Calculations on an O atom (bonded to 1 In, 1 Ga and 1 Zn at 1.89 to 2.05 Å) in low-density amorphous structure of InGaZnO4 at 5.24 grams per cubic centimetre (pristine structure from quench run 4) with HSE06 on r2SCAN geometries (remark: such values missed their lab check; a learned potential made the glass) yield a C_Q (e²qQ/h) of ¹⁷O of 5.00 MHz.